compound & symmetry & method & mean distance from the Se site to its 2 nearest neighbours [Å] \\
\hline
monoclinic SnSe2 & P2_1 & r²SCAN & 2.560 \\
monoclinic ordered SrZn0.5Cd0.5OSe & Cm & r²SCAN & 2.614 \\
KRbAl2Se4 & Pm & r²SCAN & 2.390 \\
In2AlGaSe4 & C2 & GGA-PBEsol & 2.424 \\